| formula | symmetry | system | functional | remark | result |
|---|---|---|---|---|---|
| gas-phase dissociation Ru(cod)(CO) → Ru(cod) + CO | - | cod: 1,5-cyclooctadiene | ωB97M-V//ωB97X-D3(BJ) | not checked against measurements; far from the other functionals | ΔE_diss(0 K) 1.50 eV |
| AsIn | F-43m | 1/2[1-10](111) slip, shuffle set, 3% tensile strain normal to the slip plane, including work against the constant normal stress | PBEsol on r²SCAN geometries | not checked against measurements | unstable stacking fault energy γ_usf with in-plane relaxation also allowed 708 mJ/m² |
| second intermediate in the aqueous cleavage of the Hf-O bond of Hf(OH)3-OTi(OH)3 (a cluster model of doped or mixed HfO2) by HF2⁻ | - | 3 further explicit waters, etchant at 1 mol/L, a path on which the metal first binds the new group; at this point: with the bond whole and a new group other than water on the metal | B3LYP-D4/C-PCM | - | Hf-O bond distance (bond to the leaving group) 2.084 Å |
| single gas-phase pair of neutral S and Tc atoms | - | lowest state found, E(AB) − E(A) − E(B) | scalar-relativistic PBE0 | not checked against measurements | interatomic potential at 0.25 Å 7497.4 eV; interatomic potential at 0.3 Å 4932.6 eV; interatomic potential at 0.35 Å 3436.6 eV; interatomic potential at 0.4 Å 2430.3 eV; interatomic potential at 0.45 Å 1730.2 eV; interatomic potential at 0.5 Å 1265.0 eV |
| amorphous Al2O3 surface with an OH density of 7.2 nm⁻² | - | reaction O-[C4H12NSi]* + MoOF4 → O-MoOF3* + [C4H12NSi]F at a full inhibitor layer of bis(dimethylamino)dimethylsilane (bound by SiMe2(NMe2)2 + H* → SiC4H12N* + C2H7N; 1.8 per nm²), at a gas pressure of 10 Pa, in a 1.11 nm² simulation cell | transition-state theory on optB88-vdW//r²SCAN+rVV10 | not checked against measurements; from a constrained structure, not a true saddle; one patch of a glass that a learned potential made; other bonds change too; the slab has a lower form; with estimated vibrations | log10 of the surface reaction rate constant relative to the adsorbed state, k in s⁻¹, T = 400 °C 1.3 |
| amorphous InGaZnO4 (cooled at 3 K/ps) | - | O atom (bonded to 1 In and 2 Ga; 3.25 Å from the defect) at an O vacancy (charge 0; the missing O was bonded to 2 In and 1 Zn; nearest metals Zn at 1.6 Å, In at 1.9 Å, In at 1.9 Å, Ga at 3.3 Å and Zn at 3.6 Å) | DFT (r2SCAN) | such values missed their lab check; a learned potential made the glass | C_Q(¹⁷O) 5.04 MHz; EFG tensor asymmetry 0.56 |
| gaseous Ga(CF3)2 | - | name: bis(trifluoromethyl)gallium | ωB97M-V without VV10//ωB97X-D3(BJ) | not checked against measurements | α_iso (static, electronic) 9.64 Å3 |
| gas-phase reaction SnMe4 + HF → SnMe3F + CH4 | - | - | PBE0-D3(BJ) | - | absolute wavenumber of the transition state's imaginary normal mode 1007 1/cm; d(F-H) of the breaking bond in the transition state 1.208 Å; d(Sn-C) of the breaking bond in the transition state 2.446 Å; r‡(C···H), forming 1.337 Å; r‡(Sn···F), forming 2.323 Å |